formula & space group & functional & remark & bulk over shear modulus & longitudinal sound speed [km/s] & transverse sound speed [km/s] & mean sound speed [km/s] & Debye temperature [K] & minimum lattice thermal conductivity [W/(m K)] & lab value \\
\hline
marcasite-type FeSe2 & Pnnm & r2SCAN & - & 1.23 & 6.02 & 3.76 & 4.15 & 485 & 1.2 & Debye temperature = 366 K (calorimetric, low-temperature limit) \\
monoclinic Na4CaSi2Se6 & C2 & r2SCAN & - & 1.50 & 3.92 & 2.33 & 2.58 & 263 & 0.56 & - \\
orthorhombic La5Bi4Se & Immm & r2SCAN+rVV10 & metallic, and in good metals electrons carry most of the heat & 1.76 & 3.59 & 2.04 & 2.27 & 207 & 0.40 & - \\
tetragonal Nb6MnFe & I4/mmm & r2SCAN & metallic, and in good metals electrons carry most of the heat & 4.02 & 4.77 & 2.06 & 2.33 & 271 & 0.76 & - \\